{"formula": "cesium yttrium silver chloride (Cs2YAgCl6)", "sg": "Fm-3m", "case": "(001) in-plane biaxial strain of -1%", "xc": "PBEsol", "mean electron effective mass [m_e]": 0.37}
{"formula": "SnHfSiO6", "sg": "P2", "case": "+1.5% uniaxial deformation along [010]", "xc": "PBEsol", "mean electron effective mass [m_e]": 0.82}
{"formula": "SnCd3Zn4O8", "sg": "Cm", "xc": "r2SCAN", "mean electron effective mass [m_e]": 0.76}
{"formula": "magnesium zinc oxide (Mg4Zn3O7)", "sg": "R3m", "xc": "mBJ", "mean electron effective mass [m_e]": 0.46}
{"formula": "Li8SrCaB4O12", "sg": "P2/m", "case": "shear strain of +1.5% between the [001] and [010] directions", "xc": "PBE", "mean electron effective mass [m_e]": 0.60}
{"formula": "potassium tantalum niobium oxide (K2TaNbO6)", "sg": "R-3m", "xc": "PBE", "mean electron effective mass [m_e]": 0.39}
{"formula": "TiSiO4", "sg": "P-3m1", "case": "under an applied pressure of 2 GPa", "xc": "PBE", "mean electron effective mass [m_e]": 1.26}
{"formula": "WMo3SSe7", "case": "2D slab, biaxially strained in plane by +2%", "xc": "GFN1-xTB (tight binding)", "mean electron effective mass [m_e]": 0.55}
{"formula": "HfZrSi2O8", "sg": "I-4", "case": "-2% uniaxial deformation along [001]", "xc": "PBEsol", "remark": "doubtful", "mean electron effective mass [m_e]": 6.26}
{"formula": "Ge2SSe", "sg": "P21/m", "case": "-0.8% uniaxial deformation along [100]", "xc": "GLLB-SC", "mean electron effective mass [m_e]": 0.27}
{"formula": "lithium tantalum niobium oxide (Li2TaNbO6)", "sg": "C2", "xc": "MS2", "remark": "doubtful", "mean electron effective mass [m_e]": 4.44}
{"formula": "LaScSb2O6", "sg": "R3m", "xc": "LDA", "mean electron effective mass [m_e]": 0.70}
{"formula": "rock-salt BaS", "sg": "Fm-3m", "xc": "PBEsol", "mean electron effective mass [m_e]": 0.44}
{"formula": "rhombohedral BiAlO3", "case": "+2.4% axial strain along [0001] at fixed cross-section", "xc": "PBEsol", "mean electron effective mass [m_e]": 0.41}
{"formula": "Zn2SSe", "sg": "P-4m2", "case": "(110) in-plane biaxial strain of -0.75%", "xc": "PBE+D3(BJ)", "mean electron effective mass [m_e]": 0.14}
{"formula": "silver tantalum oxide (AgTaO3)", "sg": "R-3c", "xc": "LDA", "mean electron effective mass [m_e]": 0.44}